DFT results

InGaZnO4 in the amorphous phase, Zn atom (neighbours O at 1.92, 1.99, 2.05 and 2.06 Å; nearest metal Ga at 2.76 Å; 2.27 Å from the defect) at interstitial H (charge +1; as a hydroxyl; nearest metals Zn at 2.3 Å, Zn at 2.3 Å, Zn at 2.5 Å, In at 2.6 Å and Ga at 2.9 Å) by r²SCAN (remark: not checked against measurements; a learned potential made the glass; without the cell's charged background, about 0.2 eV higher per unit of positive charge; with the core hole its sign may differ) -> Zn 1s binding energy shift in the initial-state approximation, relative to the Zn mean in the pristine film 0.64 eV, initial-state ΔBE(Zn 1s) vs. the same atom without the defect 0.52 eV